{"formula": "adsorbate-free Al(111)", "case": "surface Al atom (bonded to 9 Al, and to Cl of the adsorbate; 0.2 Å above the adsorbate-free surface's top heavy atom; one of 2 alike) beside intact adsorbed AlCl3, coverage 0.91 per nm²", "xc": "r2SCAN+rVV10", "shortest Al–Al bond length [Å]": 2.81, "longest Al–Al bond [Å]": 2.98, "substrate–adsorbate bond distance d(Al–Cl) [Å]": 2.53}